| Compound | Space group | System | Functional | K$_{0}$ [GPa] | expt. |
|---|---|---|---|---|---|
| CdNaSbS$_{3}$ | C2/c | - | r2SCAN+rVV10 | 29 | - |
| YTa2Ga4 | I4/mmm | - | r2SCAN | 134 | - |
| strontium digermanide (SrGe$_{2}$) | Pnma | - | r2SCAN | 36 | - |
| HgCuAgGeS$_{4}$ | I-4 | - | r2SCAN | 69 | - |
| Sn$_{3}$CdLi$_{2}$S$_{8}$ | R-3m | without spin polarization | r2SCAN | 50 | - |
| SnY$_{3}$C | Pm-3m | - | r2SCAN+rVV10 | 89 | - |
| Ru$_{3}$Sc$_{3}$Pa | R3m | - | r2SCAN | 128 | - |
| rubidium copper zirconium telluride (RbCuZrTe₃) | P2₁/m, No. 11 | - | r2SCAN | 26 | - |
| Co$_{2}$LiS$_{4}$ | Fd-3m | - | r2SCAN | 86 | - |
| tetragonal barium peroxide | - | - | r2SCAN+rVV10 | 82 | bulk modulus 105 GPa |
| CoFeSi | Pnma | - | r2SCAN | 185 | - |
| InAs$_{4}$Te$_{7}$ | P-3m1 | - | r2SCAN+rVV10 | 37 | - |
| Ca2In5Bi | P4/mmm | - | r2SCAN | 43 | - |
| Co$_{3}$Fe$_{13}$ | Pm-3m | - | r2SCAN | 195 | - |
| AlInMgS$_{4}$ | I-4 | - | r2SCAN+rVV10 | 40 | - |
| Al$_{2}$Ir$_{3}$Ti | P4/mmm | - | r2SCAN | 250 | - |
| Zr$_{8}$O$_{3}$N$_{2}$ | C2/m | - | r2SCAN | 183 | - |
| VMnMg$_{30}$O$_{32}$ | P4/mmm | - | r2SCAN+U | 167 | - |
| Al$_{3}$ScN$_{4}$ | Pmn2$_{1}$ | - | r2SCAN | 191 | - |
| SnGe$_{2}$As$_{3}$ | C2/m | - | r2SCAN+rVV10 | 33 | - |
| AGGS (AgGaGeS$_{4}$) | P1 | - | r2SCAN | 34 | - |
| CrPdF$_{6}$ | P-1 | - | r2SCAN+U | 50 | - |
| Au$_{2}$CaSi$_{2}$ | I4/mmm | - | r2SCAN | 105 | - |
| ZrHfC$_{2}$ | P4/mmm | - | r2SCAN+rVV10 | 242 | - |